{"formula": "Hf9Mo4P (hafnium molybdenum phosphide)", "sg": "P63/mmc, hexagonal", "case": "(21-30) surface", "xc": "DFT (r2SCAN)", "work function φ [eV]": 3.40}
{"formula": "intermetallic Y2Pt5Ga4", "sg": "Pnnm, orthorhombic", "xc": "DFT (r2SCAN)", "ρ_calc [g/cm^3]": 11.71, "decomposition energy (negative if stable) [meV per atom]": 40, "cohesive energy Ec [eV per atom]": 5.35, "DOS at EF [per eV per atom]": 0.31}